Simulation summary

With DFT (PBEsol), we obtain for W2Mo2SeSTe6 (Pm) (remark: doubtful: it includes the strain energy of another functional's geometry) a ΔH_mix relative to WMoSeTe3 (Pm) and WMoSTe3 (Pm) of -2.575 meV atom⁻¹.